Simulation summary

## InGaZnO4 quenched into the amorphous state at 270 K ps⁻¹, O atom (bonded to 1 In, 1 Ga and 1 Zn; 3.74 Å from the defect) at interstitial H (charge -1; as a hydroxyl; nearest metals Zn at 2.3 Å, In at 2.5 Å, In at 2.6 Å, In at 2.7 Å and In at 2.9 Å)
HSE06 on r²SCAN geometries results
remark: such values missed their lab check; a learned potential made the glass; metals trap two of the electrons, and in HSE06 such forms are almost never as stable as charge +1
quadrupole coupling C_Q of ¹⁷O: 5.17 MHz